fcc Ir Σ5(001) twist GB with Mo solute, substitutional (Ir replaced), solute loading 2.71 atoms per nm²; LAK + Landauer transport (remark: the same calculation in r2SCAN missed its lab check on pure metals' clean boundaries; may not be converged); Δγ_GB (specific resistance change from the clean GB): 0.128 fΩ m²; RA product: 0.752 fΩ m²; mean electron reflection probability: 60.0 %; area-normalized Landauer conductance: 0.7977 ×10¹⁵ S/m²
rhombohedral LaAlO3 (R-3c), aluminum-site cobalt (CoAl), total magnetic moment 3 μB for q = -1 and 2 μB for q = -2; DFT-r2SCAN (remark: such energies were too low in their lab check); vertical optical ionization energy, electron to the conduction band, initial charge state -2: 1.24 eV; E_em for hole capture at q = -2 (vertical, if radiative): 3.14 eV
fluorinated wurtzite ZnO(10-10) with 11.9 F per nm², C atom (in C5HF6O2; bonded to O and 2 C; one of 2 alike) of reacted hexafluoroacetylacetone (enol) (split into C5HF6O2 (on Zn) and H (on O)), 0.75 nm⁻² coverage; PBEsol ΔSCF on r2SCAN+rVV10 geometries (remark: its lab check passed, but had no case like this; the surface is metastable, as it has a lower form; other products may be lower; less sure, as electrons probably drifted into a level that the hole pulls down); binding energy E_b of the carbon 1s level with respect to the vacuum level of the surface without adsorbates (calibrated to one measured line): 293.37 eV
gas-phase conversion of ZrCl4 to Zr(CH3S)Cl3 via protonolysis by CH3SH with release of HCl; transition-state theory with Eckart tunneling on PW6B95-D3(BJ)//ωB97X-D3(BJ) (remark: the same calculation in ωB97M-V missed its lab check on rates); log₁₀[k_∞(100 °C)/(cm³ molec⁻¹ s⁻¹)]: -21.6; log₁₀[k_∞(200 °C)/(cm³ molec⁻¹ s⁻¹)]: -19.9; log₁₀[k_∞(300 °C)/(cm³ molec⁻¹ s⁻¹)]: -18.7; log₁₀[k_∞(400 °C)/(cm³ molec⁻¹ s⁻¹)]: -17.9
α-Al2O3 (R-3c), Tc on Al's site, charge +1, spin 3/2, about C3 symmetry, nucleus: Al with 6 O at 1.85 to 1.98 Å, 3.52 Å from the atom with the most spin, mean of 3 alike; r2SCAN on HSE06 geometries; ²⁷Al C_Q: -1.50 MHz; Voronoi spin population of the atom: 0.003 electrons
Si4O5N2/Si(001) interface, Si dangling bond (backed by three Si, a model of the Pb1 centre) with added SH (charge 0; 0.4 Å into the Si from the interface; nearest its centre are S at 0.8 Å, H at 1.2 Å and Si at 1.5 Å) in a stack; PBEsol on HSE06 geometries (remark: atoms' shifts narrowly missed their lab check; one small model of the interface); defect-induced initial-state ΔE_B(O 1s) for one atom at a distance of 3.2 Å from the defect center: -0.02 eV; defect-induced initial-state ΔE_B(Si 2p) for one atom at a distance of 3.3 Å from the defect center: 0.11 eV; defect-induced O 1s core-level binding energy shift (initial-state approximation, mean of 2 atoms at 3.4 Å from the defect centre): -0.05 eV; defect-induced initial-state ΔE_B(Si 2p) for one atom at a distance of 3.4 Å from the defect center: 0.05 eV; defect-induced initial-state ΔE_B(O 1s) for one atom at a distance of 3.5 Å from the defect center: 0.13 eV; defect-induced initial-state ΔE_B(O 1s) for one atom at a distance of 3.7 Å from the defect center: -0.01 eV
(101)-oriented α-cristobalite SiO2 with a single-silanol surface concentration of 4.9 × 10¹⁴ cm⁻², Al atom (bonded to 3 C, and to O of the surface) of intact adsorbed Al(tBu)3, 0.61 nm⁻² coverage; r2SCAN ΔSCF on r2SCAN+rVV10 geometries (remark: its lab check passed, but had no case like this; its calibration, in a metal, may not carry over); binding energy E_b of the aluminum 2p3/2 level with respect to the vacuum level of the surface without adsorbates (calibrated to one measured line): 77.59 eV
β-Si3N4 (P63/m), Ti on Si's site next to a vacancy of N, in its lowest form at each charge; DFT-HSE06 (remark: the supercell may bias an open shell's anisotropy; not checked against measurements); ΔE^f (q = 0, hydrostatic, ΔV/V_0 = -1.5%): 22 meV; ΔE^f (q = 0, hydrostatic, ΔV/V_0 = +1.5%): -38 meV; change in defect formation energy at -2% biaxial strain in the (001) plane for charge state 0: -98 meV; change in defect formation energy at +2% biaxial strain in the (001) plane for charge state 0: -78 meV; ΔE_form (-1% strain, uniaxial stress ∥ [100], q = 0, most stable orientation): -32 meV; ΔE_form (+1% strain, uniaxial stress ∥ [100], q = 0, most stable orientation): -29 meV
As at the Σ7 (321)[-111] symmetric tilt grain boundary in bcc Mo, one solute atom per 0.93 nm²; DFT-r2SCAN (remark: only its sign was checked against measurements); ΔW_sep per solute atom (Rice-Wang), solute at the most stable site of either fracture surface, negative for embrittlement: -1.77 eV; areal change in separation energy caused by the solute, for the most favorable site on either fracture surface: -0.31 J m⁻²
WCl* → W* + Cl* elementary step on the (112) facet of tetragonal WSi2 (Si termination, 12.1 Si/nm² precoverage), periodic surface cell of 1.24 square nanometres; rev-vdW-DF2 (remark: this method missed its lab check on clean surfaces' barriers; the surface itself rearranges); activation energy (E_a) relative to the adsorbed reactant state: 0.49 eV; transition-state destabilization relative to the clean surface, both energies referenced to the gas (positive = less stable): -0.69 eV
amorphous phase of HfO2, reaction Hf-O + H2S → Hf-SH + H-O of one molecule with one Hf-O bond, local geometry of one bond selected for a low transition state: length 2.12 Å, Hf–O–Hf angles involving it 103° and 141°, 7 O nearest neighbours at the attacked Hf, 3 Hf at the leaving O; PBE0-D3(BJ) on r2SCAN+rVV10 geometries (remark: a learned potential made the glass); calculated zone-centre energy gap of the cell prior to the molecule's arrival: 6.44 eV; calculated E_g(Γ) of the cell in the reactant complex: 6.02 eV
ZrC (Fm-3m), germanium diffusion by exchange with a vacancy, replacing zirconium, with a zirconium-site vacancy as its partner; optB86b-vdW on r2SCAN geometries (remark: not checked against measurements); binding energy of the solute–vacancy pair (positive values mean binding): 2.88 eV
clean RuAl(110) surface, ordered monolayer of the amine C12H27N (R-NH2 → RNH2*, R = dodecyl), molecular coverage 3.19 nm⁻², 2 per periodic cell; optB88-vdW on rev-vdW-DF2 geometries (remark: not checked against measurements; r2SCAN+rVV10's magnetism here may be an artefact); ΔE_rxn per molecule (vs uncoated surface + gas, negative if favourable): -2.41 eV
In2O3 (amorphous), O atom (neighbours In at 2.07 Å (which has 5 O), In at 2.15 Å (5 O), In at 2.21 Å (6 O), In at 2.30 Å (6 O)), undefected host, quenched structure no. 5, broadening width 1 eV, energies corrected to reproduce the experimental peak in ZnO; LAK with a full core hole on r2SCAN geometries (remark: such values missed their lab check; a learned potential made the glass); O K-edge onset energy (σ = 0.25 Mb): 531.32 eV; O K-edge XAS centroid (528–548 eV): 538.51 eV; photon energy of the 1st of 3 absorption maxima at the oxygen K edge: 532.9 eV; O K-edge XAS peak position (peak 2 of 3): 537.8 eV; photon energy at the 3rd of 3 O K-edge absorption maxima: 540.8 eV
SiCl4 adsorbed on Ru/Si-terminated CsCl-type RuSi(110) precovered with 3.1 PF3 per nm², periodic surface cell of 0.97 square nanometres; optB88-vdW//rev-vdW-DF2 (remark: the same calculation in rev-vdW-DF2 missed its lab check on clean surfaces); adsorption energy (negative values indicate binding): -0.59 eV; weakening of adsorption relative to the clean surface (positive if weaker): -0.09 eV
alpha-SnO (P4/nmm), potassium–yttrium complex (KSn–YSn), defect charge of 0; DFT-r2SCAN (remark: such values missed their lab check, which had only other elements); initial-state Sn 3d core-level binding energy shift relative to the pristine crystal for an atom 3.1 Å from the defect center: -0.20 eV; initial-state Sn 3d core-level binding energy shift relative to the pristine crystal for an atom 3.2 Å from the defect center: -0.19 eV; initial-state Sn 3d core-level binding energy shift relative to the pristine crystal for an atom 3.3 Å from the defect center: -0.26 eV; initial-state Sn 3d core-level binding energy shift relative to the pristine crystal for an atom 3.9 Å from the defect center: 0.03 eV; initial-state ΔE_B(Sn 3d), defective minus perfect crystal, for a single atom 4.2 Å from the defect centre (lower signed value of 2 site types there): -0.25 eV; initial-state Sn 3d core-level shift (CLS, binding-energy scale) from pristine bulk for one atom in the shell 4.2 Å from the defect center, higher in value of the shell's 2 site classes: -0.11 eV
amorphous Ga-Zn mixed oxide with a molar Ga-to-Zn ratio of 1:1, Zn atom (with a share of the trapped electrons; neighbours O at 1.95 and 2.10 Å; nearest metal Zn at 2.48 Å; 1.43 Å from the defect) at an O vacancy (charge 0; the missing O was bonded to 1 Ga and 3 Zn; nearest metals Zn at 1.4 Å, Zn at 1.8 Å, Zn at 2.1 Å, Ga at 2.2 Å and Ga at 3.5 Å); HSE06 ΔSCF on r2SCAN geometries (remark: not checked against measurements; a learned potential made the glass); ΔBE(Zn 2p) relative to the Zn mean in the defect-free film: -0.01 eV
H2O* → OH* + H* on Rh(111) with 2.5 Me-amd per nm², 1.57 nm² cell, Me-amd: N,N'-dimethylacetamidinate; rev-vdW-DF2; breaking O-H bond distance at the TS: 1.52 Å; abs(ν_imag) at the TS, rigid slab: 910 cm⁻¹; net charge on the adsorbate at the saddle point (Bader partitioning): -0.34 e; zero-point energy correction to the forward activation energy: -0.16 eV
RuO2/o-Hf0.5Zr0.5O2/RuO2 stack in short circuit ((001)-oriented Pca2_1 film, O-terminated (100) electrodes), 8 cation planes thick, ordered alloy, rutile RuO2 strained to fit the film, abrupt single-domain model, polarization counted from cubic fluorite, with 1/2 H added for each outermost cation at its top interface, polarized away from the top interface, at the interface that the polarization points toward; r2SCAN+rVV10 (remark: not checked against measurements; the film reconstructed here); number of contacts from film O to electrode Ru, normalized by interface area: 7.6 per nm²; closest O(film)···Ru(electrode) contact: 1.86 Å; average length of interfacial contacts between O atoms of the film and Ru atoms of the electrode: 2.02 Å; number of contacts from film Hf to electrode O, normalized by interface area: 5.0 per nm²; closest Hf(film)···O(electrode) contact: 2.03 Å; average length of interfacial contacts between Hf atoms of the film and O atoms of the electrode: 2.09 Å
amorphous In-Zn mixed oxide with a molar In-to-Zn ratio of 2:1, O atom (bonded to 4 In; 2.60 Å from the defect) at an O vacancy (charge 0; the missing O was bonded to 3 In; nearest metals In at 1.6 Å, In at 2.0 Å, In at 2.4 Å, Zn at 3.1 Å and In at 3.5 Å); LAK on r2SCAN geometries (remark: such values missed their lab check; a learned potential made the glass); ¹⁷O quadrupolar coupling constant C_Q: -1.53 MHz
amorphous In-Ga mixed oxide with a molar In-to-Ga ratio of 1:2, O atom (bonded to 1 In and 2 Ga; 3.50 Å from the defect) at an O vacancy holding one H (charge -1; as H on metal; the missing O was bonded to 2 In and 1 Ga; nearest metals In at 1.6 Å, Ga at 1.8 Å, In at 2.5 Å, Ga at 3.1 Å and Ga at 3.3 Å); DFT-r2SCAN (remark: not checked against measurements; a learned potential made the glass; metals trap two of the electrons, and in HSE06 such forms are almost never as stable as charge +1; without the cell's charged background, about 0.2 eV higher per unit of positive charge; with the core hole its sign may differ); ΔE_B(O 1s, initial state) with respect to the pristine-film O average: -0.57 eV; initial-state O 1s core-level shift (CLS) from the same atom's binding energy in the pristine structure: -0.34 eV
elementary step SiH(CH3)3(ad) → Si(CH3)3(ad) + H(ad) on acac-modified Ru(0001) (ligand density 2.5 nm⁻²), 1.59 nm² cell, acac: acetylacetonate; optB88-vdW//rev-vdW-DF2 (remark: the same calculation in rev-vdW-DF2 missed its lab check on clean surfaces' barriers; the barrier may be far too high, as the top wasn't joined to the reactant; any barrier to entering the layer is left out; no saddle, as the path falls straight to the products); E_max of the proposed path vs. gas-phase reactant: -0.36 eV
4H-SiC (P63mc), interstitial Au, 4H polytype, charge +1, no free-carrier scattering, 1e20 defects/cm³, 300 K, relaxation-time approximation; r2SCAN + T-matrix and Boltzmann transport (remark: this method missed its lab check on dopants that give free carriers; the defect's scattering is probably a little low; rough, as a distortion around the defect is nearly unstable; its structure depends on the supercell's size); ν at 50% cumulative κ_L: 6.1 THz; phonon mean free path at 50% cumulative thermal conductivity: 79 nm
O_i near the SiO2/Si0.75Ge0.25(001) interface, Si0.75Ge0.25 strained to Si, located 1.9 Å inside the amorphous SiO2 layer from interface 1, coordinated by 1 Ge + 2 Si at charge +1 and by 2 Si at charge -2; DFT-HSE06 (remark: one site in one model; one charge is only metastable; not converged with the cell's size; this method missed its lab check; includes rebonding); offset ΔQ of the potential energy minima in the configuration coordinate diagram, 0/-2: 13.2 amu^½ Å
the second transition state in the aqueous cleavage of the Hf-N bond of HfF3-NHHf(OH)3 (a cluster model of the oxidised surface of a nitride of Hf) by HF2⁻, 3 further explicit waters, etchant at 1 mol/L, a path on which the metal first binds the new group; at this point: Hf-F forms and H transfer; B3LYP-D4/C-PCM; Hf–N distance to the leaving group: 2.251 Å; imaginary-mode frequency ν_i (magnitude): 121 cm⁻¹; bond-forming Hf–F distance: 2.953 Å; ∠(incoming group···central atom–leaving group): 63 deg
boundary diffusion of the substitutional-Cl/Rh-site-vacancy pair along the Σ3 (112) symmetric tilt boundary with [1-10] tilt axis in CsCl-type RhAl; DFT-r2SCAN (remark: not checked against measurements); diffusion barrier along [1-10]: 4.32 eV
binding of C2H4O7P2⁴⁻ to [V(H2O)6]³⁺ in water to give [V(C2H5O7P2)(OH)(H2O)3]⁻ and 2 H2O, ligand, in any protonation state: 1-hydroxyethane-1,1-diphosphonate; ωB97M-V/SMD//B3LYP-D4 with 12 explicit outer waters (remark: this method missed its lab check; the method's mean absolute error on like measurements is 2.5 log units); log₁₀ K_bind (25 °C): 19.4; standard reaction Gibbs energy at 25 °C: -110.7 kJ mol⁻¹
the aqueous conversion of [Ce(H2PO4)2(H2O)6]⁺ (square antiprismatic, doublet, ligand bound by 2 phosphoryl O, protonated at phosphoryl O ×4) to [Ce(H2PO4)2(H2O)5]⁺ (pentagonal bipyramidal, doublet, ligand bound by 2 phosphoryl O, protonated at phosphoryl O ×4), balanced by liquid water; ligand, in any protonation state: phosphate; LC-ωPBE-D3(BJ)/SMD//B3LYP-D4 with no outer waters (remark: not checked against measurements); standard Gibbs free energy change at 25 °C: 14.9 kJ mol⁻¹
gaseous Ir(MeCp)(cod), name: (1,5-cyclooctadiene)(methylcyclopentadienyl)iridium; binary-encounter-Bethe (BEB) theory on G0W0 levels//ωB97X-D3(BJ) (remark: not checked against measurements); total electron ionization cross section at 8 eV: 0.336 Å²; total electron ionization cross section at 10 eV: 2.10 Å²; total electron ionization cross section at 12 eV: 4.81 Å²; total electron ionization cross section at 15 eV: 10.3 Å²; total electron ionization cross section at 20 eV: 20.3 Å²; total electron ionization cross section at 30 eV: 34.2 Å²
Ag adatom on Ag(110); transition-state theory on r2SCAN+rVV10 (remark: this method missed its lab check on barriers); rate constant k_hop(25 °C) per path, second easiest direction: 7.7e-07 s⁻¹; rate constant k_hop(100 °C) per path, second easiest direction: 0.0040 s⁻¹; rate constant k_hop(250 °C) per path, second easiest direction: 70 s⁻¹; rate constant k_hop(400 °C) per path, second easiest direction: 16000 s⁻¹
tetragonal rutile SnO2, tin-site copper (CuSn), charge 0, spin 3/2, about C2v symmetry, nucleus: Cu with 6 O at 1.92 to 2.08 Å, part of the defect and with the most spin; PBEsol on HSE06 geometries (remark: not checked against measurements; the ground state is unsure); ⁶³Cu quadrupole coupling constant C_Q: 6.05 MHz
single H2 molecule in an interstitial position in amorphous 5:1 Ga-Zn oxide, mean of void-adjacent sites; HSE06 (relaxed in HSE06) + transition-state theory with r2SCAN prefactors (remark: a learned potential made the glass; not checked against measurements); log10 of the per-second rate, lowest barrier, for H2 → metal-site H + hydroxyl at charge 0 and 100 °C: 0.4